DFT results

HNEt2 adsorbed on bare CoSi2(111), ending in a Si-Co-Si trilayer, adsorbed as the whole molecule, 0.91 per square nanometre | vdW-DF2 | shortest adsorbate–surface N–Si distance 2.11 Å
EtNH2 adsorbed on bare NiSi(010), in the setting Pnma, whose b is the shortest axis, coverage 0.89 per nm², intact | vdW-DF2 (remark: the thin slab distorts; the surface is metastable, as it has a lower form) | shortest adsorbate–surface N–Si distance 2.03 Å